- 2H-AgCoO₂ (P6₃/mmc, hexagonal): PET-MAD-S 1.6 (machine-learned potential) average volume per atom 11 Å³/atom
- Mg₅HgSTe₅ (Cm, monoclinic): GGA-PBEsol formation enthalpy -0.8 eV/atom
- CaCo2Ge2 (I4/mmm), (101) surface, 7.4 Å film: optB86b-vdW (remark: doubtful) density of states within about 0.2 eV of the Fermi energy 0.564 states/eV per atom
- In₅AlSb₆ (Pmm2, orthorhombic), neutral indium vacancy (V_In) (site 3 of 3), 24-site supercell: GGA-PBEsol mean radial displacement of the defect's first coordination shell (positive outward) -0.461 Å, displacement d_max of the most displaced host atom 0.538 Å
- Co₃Zn₂O₈ (P6₃mc, hexagonal): r²SCANh calculated largest eigenvalue gap in the neighborhood of the Fermi level 1.499 eV, calculated occupied-unoccupied gap 1.499 eV, largest atomic spin magnetic moment 0.760 μ_B
- CoPt₂Ni₂ (Imm2, orthorhombic): PET-OMat-S (machine-learned potential) (remark: without LO-TO splitting) maximum zone-center phonon frequency (no LO-TO splitting) 248 cm⁻¹
- ordered SnSe₁.₂₅S₀.₇₅ (Cm, monoclinic), 2D sheet, 2L: GGA-PBE (remark: doubtful) ionisation energy 6.1 eV
- Sn₃Ge₃SeS₂Te₃ (Cm, monoclinic), (010) face, 12.4 Å thick film: HSE06@PBE calculated Eg 1.1 eV
- VN (P6₃/mmc, hexagonal), (11-20) face, 4.1 Å thick film: GGA-PBE mean nearest-neighbour distance 1.935 Å, slab thickness d between the centres of the outermost atoms 2.708 Å, shortest interatomic distance d_min 1.882 Å
- SrI₂ (Pnma, orthorhombic), (100) face, 18.9 Å thick film: PBE+D3 electron affinity 2.4 eV
- rock-salt PbSe (Fm-3m, cubic), neutral lead self-interstitial (Pbᵢ), supercell of 32 atoms, under lead-rich conditions: GGA-PBEsol (remark: doubtful) defect formation enthalpy ΔHf 2.6 eV
- CoPtAl₂ (P2₁, monoclinic), (001) face, 9.4 Å thick film: GGA-PBEsol mean nearest-neighbour distance 2.417 Å, slab thickness d between the centres of the outermost atoms 8.338 Å, shortest interatomic distance d_min 2.387 Å
- In4As3P (P-43m): r²SCAN B0 60 GPa
- 4H-Ge (P6₃/mmc, hexagonal), (10-10) face, H-terminated 13.9 Å slab: HSE06 calculated minimum direct band gap 1.247 eV
- In₄Ga₂As₅P (Cm, monoclinic): MACE-MPA-0 (machine-learned potential) B0 57 GPa
- ordered MoSe₀.₅Te₁.₅ (Pmm2, orthorhombic): GLLB-SC conduction-band effective mass 0.62 m₀